[PBEsol] WMoS2Se2, two-dimensional (2D) nanosheet, isotropic in-plane strain of +2.25%: orientationally averaged effective hole mass (harmonic average) = 3.012 m₀, E_strained − E_unstrained = 14.49 meV/atom, average in-plane stress σ2D (+ tensile, − compressive) = 3.333 N/m
[LDA] Sb8Se6Te5S, two-dimensional (2D) nanosheet, isotropic in-plane strain of +2% (remark: doubtful): orientationally averaged effective hole mass (harmonic average) = 0.269 m₀
[rVV10] Mg4HfZrO8 (space group C2/m), on the lattice of Mg4HfTiO8 (remark: doubtful): orientationally averaged effective hole mass (harmonic average) = 1.537 m₀
[WC] PbBi2Se4, two-dimensional (2D) nanosheet, uniaxial ΔL/L0 = +2% along the in-plane direction orthogonal to a shortest lattice vector: orientationally averaged effective hole mass (harmonic average) = 0.841 m₀, E_strained − E_unstrained = 2.216 meV/atom, σ2D (uniaxial, tensile positive) = 1.644 N/m